First-principles data

- tetragonal rutile SnO2: LDA (remark: of the electrons alone, at long wavelengths) RI 2.13, birefringence 0.0783 [experiment: refractive index 2.006 (rutile), size of the birefringence 0.1 (cassiterite, single crystal, at 589 nm, natural mineral)]
- layered perovskite Sr2Nb2O7 in Cmc2_1, no. 36: HSEsol (remark: of the electrons alone, at long wavelengths) RI 2.04, birefringence 0.0973 [experiment: refractive index 2.17 (at 589 nm, greatest principal value)]